Calculated properties

[PBE0-D3(BJ)//ωB97X-D3(BJ)] gas-phase dissociative electron attachment e⁻ + SeMePh → SePh + CH3⁻ (remark: not checked against measurements): thermochemical threshold energy at 0 K = 2.54 eV
[PBE0-D3(BJ)//ωB97X-D3(BJ)] gas-phase dissociative ionization e⁻ + Ni(OH)(dmamp) → Ni(dmamp)⁺ + OH + 2 e⁻, dmamp: 1-dimethylamino-2-methyl-2-propoxo (remark: not checked against measurements): thermochemical threshold energy at 0 K = 10.34 eV
[ωB97M-V//ωB97X-D3(BJ)] gas-phase dissociative electron attachment e⁻ + Cu(acac)(thf) → Cu(thf) + acac⁻, acac: acetylacetonato, thf: tetrahydrofuran (remark: not checked against measurements): thermochemical threshold energy at 0 K = 1.28 eV
[B2GP-PLYP-D3(BJ)//ωB97X-D3(BJ)] e⁻ + Y(iPr)Cl2 → YCl2⁺ + iPr + 2 e⁻ (gas-phase DI) (remark: not checked against measurements): thermochemical threshold energy at 0 K = 9.17 eV